| Compound | System | Method | Remark | Result |
|---|---|---|---|---|
| reduced-density amorphous InGaZnO4 (ρ = 5.53 g cm⁻³) | O atom (bonded to 1 In and 3 Zn; 3.95 Å from the defect) at an O vacancy (charge 0; the missing O was bonded to 1 Ga and 2 Zn; nearest metals Zn at 1.7 Å, Ga at 1.9 Å, Zn at 2.5 Å, Zn at 3.3 Å and Ga at 3.8 Å) | HSE06 on r²SCAN geometries | such values missed their lab check; a learned potential made the glass; it may ionize in a larger cell | nuclear quadrupole coupling constant C_Q of ¹⁷O 1.94 MHz |
| (2×1)-reconstructed silicon (100) surface with one bromine atom bonded to each dimer atom | one impact of a neutral 25 eV Ar atom, incident along the normal, aimed at a point 0.1 Å from the highest Si atom, on a line that passes 0.77 Å from Br 2.1 Å above the top and 0.10 Å from Si at the top, slab at 0 K | r2SCAN | not checked against measurements; one trajectory, not a mean | reaction energy for initial slab + free projectile → relaxed slab + outgoing species at rest 3.92 eV |
| methylated a-SiO2 (SiOCH model) with 2.8 Si-CH3 and 1.4 OH per nm² | reaction OH* + OctPO3H2 → C8H18O3P* + H2O (OctPO3H2 = octylphosphonic acid), surface cell area 2.90 nm² | optB88-vdW//r²SCAN+rVV10 | not checked against measurements; one patch of a glass that a learned potential made; the slab may have a lower form | reaction energy from the separated reactants to the adsorbed products -1.22 eV; energy of the separated products relative to the separated reactants -0.69 eV; E_des of the gaseous product 0.52 eV |
| clean Ru(0001) | C atom (bonded to H and 2 C, and to 2 Ru of the surface; one of 2 alike) of intact adsorbed (2,4-dimethylpentadienyl)(ethylcyclopentadienyl)ruthenium, coverage 0.99 × 10¹⁴ cm⁻² | RPBE ΔSCF on r²SCAN+rVV10 geometries | not checked against measurements; partly dissociated, with a bond stretched by over 18% | core-level C 1s binding-energy shift (relative to C bonded to H, 2 C and Ru in gaseous Ru(EtCp)(dmpd), 1.43, 1.43 and 2.20 Å from its heavy neighbours, after adding the adsorbate-free surface's work function) -0.29 eV |